Al2Cu (I4/mmm), at 9 GPa by GGA-PBEsol -> ΔV/V<sub>0</sub> -7.052 %
Fe3ZnC (Pm-3m), +1.6% biaxial strain in the (001) plane, other dimensions held by DFT-LDA -> density of states within about 0.2 eV of the Fermi energy 0.725 states/eV per atom, spin polarization near the Fermi level -70.80 %, max. atomic spin moment m<sub>s</sub> 1.523 μB, strain energy 10.03 meV/atom, average in-plane normal stress (+ tensile, − compressive) 9.216 GPa
rock-salt SnP (Fm-3m), -4.5% uniaxial strain along [001] by vdW-DF2 (remark: without LO-TO splitting) -> highest optical phonon frequency at Γ 157 cm-1
SrFe2PbO6 (P4/mmm) by MACE-MPA-0 (machine-learned potential) -> G<sub>VRH</sub> 74.92 GPa, Young's modulus E in the Hill approximation 195.1 GPa, stiffness matrix element C11 246.5 GPa, stiffness matrix element C12 118.6 GPa, stiffness matrix element C13 127.2 GPa, stiffness matrix element C33 240.9 GPa